Computed values

With r²SCAN, we obtain for Ca8Mg2Ga in C2/m an average Bader volume of Ca of 21.1 Å³, an average Bader volume of Mg of 75.0 Å³ and an average Bader volume of Ga of 68.0 Å³.